| Compound | Case | Functional | Remark | Stable charge with the Fermi level at the VBM of 4H-SiC [e] | Stable charge with the Fermi level at the CBM of 4H-SiC [e] |
|---|---|---|---|---|---|
| H_i near the nitrided SiO<sub>2</sub>/4H-SiC(11-20) interface | 2.1 Å into the amorphous SiO2 from interface 1, bonded to 1 N at charge +1, bonded to 1 Si at charge -1 | r²SCAN | one site in one model; shallow levels aren't counted; its depth differs with its charge | 1 | -1 |
| near-interfacial C DB (three back bonds to Si) with added Cl in a stack of Al<sub>2</sub>O<sub>3</sub> on (0001)-face 4H-SiC | 1.1 Å into the 4H-SiC from interface 2, the C face, (000-1), of 4H-SiC against Al2O3 | r²SCAN | one site in one model; shallow levels aren't counted; a lower structure may be missing; the passivant doesn't stay bonded at the defect; the defect moves or rebonds away from this site; its depth differs with its charge | -1 | -2 |